Simulation summary

(010)-oriented orthorhombic PtSi surface in Pnma, orthorhombic, axes: 5.7 × 3.6 × 6.0 Å / RPBE//rev-vdW-DF2 (remark: not checked against measurements) / work function φ: 4.79 eV [experimental value: PtSi (Pnma): work function = 5.4 eV (300 K)]
aqueous cleavage of the Si-Si bond of Si(OH)-Si at a corner of a ten-atom cage cut from silicon and capped with H, as on a (111) face (a cluster model of silicon) by HF, 3 further explicit waters, etchant at 1 mol/L, associative path / ωB97M-V/SMD//B3LYP-D4 (remark: this method missed its lab check; no saddle was found, so a constrained structure stands in for it) / second-transition-state electronic energy ΔE measured from the isolated reactants (Si–Si bond scission): 35.0 kJ mol⁻¹
gaseous SiHBr2⁺, singlet, cation of: dibromosilyl radical / ωB97X-D3(BJ) / ZPE correction: 0.301 eV
chlorinated m-HfO₂(1̄11) with Cl coverages of 2.3 nm⁻² terminal and 6.9 nm⁻² bridging, etch step *HfCl3 + *O + HF(g) + H2O(g) → *HfCl3-F + *O-H + H2O(g) (HF splitting its H-F bond over HfCl3 and O, with H2O as the proton's relay), 1.31 nm² cell / r2SCAN+rVV10 (remark: not checked against measurements; includes the strain of a crowded layer) / ΔE_rxn (separated reactants → separated products): 0.29 eV / most favorable ΔE_r among the sites examined, with reactants and products both at infinite separation: -0.54 eV
β-LiPb in Pm-3m / r2SCAN + SOC (remark: not checked against measurements; the phonons aren't converged; the lattice has imaginary phonons at 295 K in one or more functionals) / resistivity–mean free path product, constant-λ approximation: 10.4 ×10⁻¹⁶ Ω m²
zinc-blende SiGe in F-43m, B on Si's site next to a vacancy of Ge, an ordered alloy, net spin 1 μB at charge 0 and 0 μB at charge -1 / DD-r2SCAN (remark: the same atoms are lower as another defect; the spin is unsure; a lower electronic state was found; such values missed their lab check) / free-to-bound emission linewidth at 0 K (electron capture in charge state 0): 0.06 eV / emission FWHM at 0 K for hole capture in charge state -1: 0.05 eV
the reaction Al(acac)Cl2* → AlCl2* + acac* on Al/Ni-terminated NiAl(110), acac: acetylacetonate / harmonic transition-state theory on RPBE//rev-vdW-DF2 / log10(k_rev/s⁻¹) at 300 °C, per site at unit coverages: 7.9 / reactive sticking coefficient at 300 °C (log10): -16.3
cubic C in Fd3̄m, cubic, Cl_C center, charge -1, 2 unpaired electrons / r2SCAN + T-matrix (remark: not checked against measurements; leaves out scattering by the defect's spin or reorientation) / phonon-scattering resonance frequency f_res: 9.3 THz
CH2OH adsorbed on Al-terminated Al3Ta(110) / rev-vdW-DF2 / net QTAIM charge on the adsorbate: -0.86 e / change in work function due to adsorption of one adsorbate per 1.4 nm²: -0.28 eV / highest harmonic vibrational frequency of the adsorbate: 3598 1/cm
CsCl-type RuAl(110) / 6 atomic planes of rock-salt TiN(001) / CsCl-type RuAl(110) junction, listed from the bottom up, matched at 7:10:7 surface cells, strained by up to 0.9%, each crystal's close-packed rows turned from the last one's by 9° then 9° / DFT (r2SCAN) (remark: an idealized interface) / interface distance d_int between TiN and the bottom RuAl: 2.42 Å / closest Al-N approach between the lower RuAl and the TiN: 2.42 Å / closest Al-Ti approach between the lower RuAl and the TiN: 2.78 Å / closest Ru-N approach between the lower RuAl and the TiN: 2.11 Å / closest Ru-Ti approach between the lower RuAl and the TiN: 2.25 Å
interstitial hydrogen in a monoclinic HfO₂(010) stack between W(110) electrodes, 3.8 Å inside the electrode from interface 1, 9.4×10¹³ per cm² / DFT-PBEsol (remark: one site in one model; not checked against measurements) / formation energy with the electron reservoir at the electrode Fermi level and H₂ molecules as the atomic reservoir: 0.57 eV
skutterudite IrP3 in Im-3 / optB88-vdW//rev-vdW-DF2 (remark: not checked against measurements) / ΔG_f(200 °C) in the harmonic approximation, relative to solid Ir and black P: -0.599 eV per atom / ΔG_f(300 °C) in the harmonic approximation, relative to solid Ir and black P: -0.592 eV per atom / ΔG_f(400 °C) in the harmonic approximation, relative to solid Ir and black P: -0.584 eV per atom
orthorhombic LiCa₂Ge₃ in Pnnm, orthorhombic, r2SCAN structure, axes c < a < b / r2SCAN + Boltzmann transport with a constant mean free path (remark: not checked against measurements) / transverse orbital magnetoresistance ratio averaged over three axes for field times mean free path of 100 T nm: 1.1 % / transverse orbital magnetoresistance ratio averaged over three axes for field times mean free path of 1000 T nm: 58 % / relative resistivity change from orbital motion in a longitudinal magnetic field, averaged over three axes at Bℓ = 100 T nm: 0.55 % / relative resistivity change from orbital motion in a longitudinal magnetic field, averaged over three axes at Bℓ = 1000 T nm: 17 %
anion dissociation (ZrF(OH)₂⁻ → Zr(OH)₂ + F⁻, gas phase) / ωB97M-V//ωB97X-D3(BJ) (remark: not checked against measurements; a ground state's spin is unsure) / D(0 K): 4.13 eV
Si(110), with one H on each top Si atom, after replacing 4.8 H per nm² by F, removal of one surface atom as SiF4(g), 1.25 nm² cell / rev-vdW-DF2//r2SCAN+rVV10 (remark: not checked against measurements; an upper bound) / lowest-energy removal cost among the sites examined, any ligands taken off the surface: 4.17 eV
CuAl in C2/m, (001) surface, outer planes as cut: Cu/Cu/Al/AlCu at depths of 0.0/0.1/1.3/1.4 Å, axes: 12.1 × 4.1 × 6.9 Å / rev-vdW-DF2 (remark: not checked against measurements) / surface energy (at mid-range chemical potentials): 1.72 J m⁻² / surface energy (Al-poor limit): 1.63 J m⁻² / surface energy (Al-rich limit): 1.81 J m⁻²